Simulation summary

compound  symmetry  functional  computed VBM–CBM gap [eV]
InAlO3  R-3  DFT-HSE06  4.33
Ag2CdGeSe4  Pc  DFT-HSE06  1.27